With r²SCAN+D3(BJ), we obtain for GeH3Cl [Cmc21] (remark: doubtful) a hole eff. mass (directional harmonic avg.) of 1.380 m_e.
Calculations on ordered SrCaSi0.5Ge0.5 [Imma] with r2SCAN yield a hole eff. mass (directional harmonic avg.) of 0.420 m_e.
Calculations on BaP2O6 [C2/c] with N12 yield a hole eff. mass (directional harmonic avg.) of 2.681 m_e.
With HSE06, we obtain for TlAgNa2F6 [R3] ((11-20)-plane biaxial strain: -3%) (remark: doubtful) a hole eff. mass (directional harmonic avg.) of 9.135 m_e.
With PBEsol, we obtain for NbCs3O2S2 [Imm2] (remark: doubtful) a hole eff. mass (directional harmonic avg.) of 2.796 m_e.
With r²SCAN+D3(BJ), we obtain for NbOBrI2 [C2/m] a hole eff. mass (directional harmonic avg.) of 1.092 m_e.
With PBEsol, we obtain for Rb3KIn4Sb4H4 [R3m] (remark: doubtful) a hole eff. mass (directional harmonic avg.) of 0.132 m_e.
Calculations on BiNa6K6P3 [Cm] with EV93 yield a hole eff. mass (directional harmonic avg.) of 0.389 m_e.
With rVV10, we obtain for C5H10N2O7P2 [P-1] (under an applied pressure of 4 GPa) a hole eff. mass (directional harmonic avg.) of 3.045 m_e.
Calculations on ordered AlP0.625Sb0.375 [Amm2] with LDA yield a hole eff. mass (directional harmonic avg.) of 0.339 m_e.
With r²SCAN+SOC, we obtain for AuLi3I4 [Amm2] a hole eff. mass (directional harmonic avg.) of 0.740 m_e.
Calculations on C6H10INO2 [P-1] (under an applied pressure of 2 GPa) with r²SCAN+rVV10 (remark: doubtful) yield a hole eff. mass (directional harmonic avg.) of 2.779 m_e.